Relaxed structures from a DFT study of the reaction O-GaEt2* → O-Ga(CH2CH2)* + C2H6 (hydrogen transfer between ligands; following O-H* + GaEt3 → O-GaEt2* + C2H6; the grafted Ga is bonded to one O and one OH of the surface) on α-cristobalite SiO2(101) with 4.9 single silanols per nm²

They can include metastable forms and reference structures, such as a clean host or a free molecule. Learned potentials proposed many of the starting structures, and made any amorphous part.

A slab (C2GaH19O64Si32), relaxed in r2SCAN+rVV10 with the first 40 atoms held:
118
Lattice="12.8567 0 0 -2.0524 12.6918 0 0 0 25" pbc="T T F"
H 7.08 2.814 6
H 3.353 5.987 6
H -0.375 9.16 6
H 8.755 12.333 6
H 1.73 0.184 6.474
H 10.859 3.357 6.474
H 7.132 6.53 6.474
H 3.405 9.703 6.474
O 5.86 1.102 7.332
O 2.133 4.275 7.332
O 11.262 7.448 7.332
O 7.535 10.621 7.332
Si 6.589 2.542 7.355
Si 2.862 5.715 7.355
Si -0.866 8.888 7.355
Si 8.264 12.061 7.355
Si 2.254 0.294 7.843
O 9.266 0.518 7.774
Si 11.383 3.467 7.843
O 5.539 3.691 7.774
Si 7.656 6.64 7.843
O 1.812 6.864 7.774
Si 3.929 9.813 7.843
O 10.942 10.037 7.774
O 0 2.816 7.898
O 9.129 5.989 7.898
O 5.402 9.162 7.898
O 1.675 12.335 7.898
Si 5.232 0.017 8.345
O 2.383 1.84 8.29
Si 1.505 3.19 8.345
O 11.512 5.013 8.29
Si 10.634 6.363 8.345
O 7.785 8.186 8.29
Si 6.907 9.536 8.345
O 4.058 11.358 8.29
O 7.806 2.577 8.414
O 4.078 5.75 8.414
O 0.351 8.923 8.414
O 9.48 12.096 8.414
Si 9.106 1.719 8.855
O 10.407 2.675 8.865
Si 5.379 4.894 8.855
O 6.68 5.85 8.862
Si 1.65 8.064 8.852
O 2.952 9.021 8.863
Si 10.78 11.236 8.854
O -0.776 12.194 8.863
O 5.226 0.666 9.821
O 1.521 3.826 9.827
O 10.649 7.006 9.823
O 6.932 10.191 9.818
O 1.462 7.475 10.343
O 10.586 10.651 10.346
O 8.924 1.143 10.359
O 5.201 4.339 10.361
O 5.46 8.53 11.216
Si 4.537 0.457 11.263
O 0.052 2.189 11.26
Si 0.847 3.602 11.272
O 9.197 5.352 11.251
Si 9.979 6.771 11.266
Si 6.258 9.936 11.253
O 1.712 11.733 11.282
O 3.561 1.688 11.609
O -0.164 4.822 11.59
O 8.959 7.98 11.596
O 5.23 11.144 11.589
Si 9.402 1.361 11.895
Si 5.663 4.563 11.9
Si 1.931 7.718 11.875
Si 11.074 10.865 11.879
O 3.403 7.104 12.133
O -0.32 10.243 12.121
O 10.866 0.755 12.168
O 7.131 3.949 12.163
O 2.063 9.286 12.209
O -1.668 12.436 12.228
O 9.493 2.925 12.27
O 5.788 6.132 12.274
O 5.742 0.488 12.358
Si 12.423 1.123 12.39
O 1.995 3.629 12.409
Si 8.681 4.315 12.393
O 11.138 6.8 12.394
Si 4.942 7.502 12.367
O 7.407 9.966 12.388
Si 1.221 10.656 12.412
Si -0.39 5.943 12.741
Si 8.735 9.105 12.743
Si 4.996 12.308 12.673
O 8.339 0.56 12.837
Si 3.333 2.794 12.783
O 4.602 3.798 12.843
O 0.878 6.941 12.83
O 10.005 10.099 12.828
O 5.165 8.237 13.811
O -0.184 1.769 13.862
O 8.927 4.988 13.855
O 1.458 11.257 13.865
O 4.564 11.555 14.106
H 0.723 1.717 14.196
O 3.007 2.106 14.204
H 9.837 4.951 14.182
O -0.746 5.227 14.16
H 6.056 8.159 14.178
O 8.371 8.394 14.162
H 4.903 10.659 14.253
H -0.28 4.415 14.386
H 8.79 7.551 14.365
H 3.68 1.549 14.662
Ga 2.695 11.816 15.031
H 5.827 1.324 16.098
C 4.919 0.727 16.155
H 4.112 1.315 16.589
C 3.074 12.012 16.885
H 4.07 11.835 17.279
H 2.307 11.766 17.612
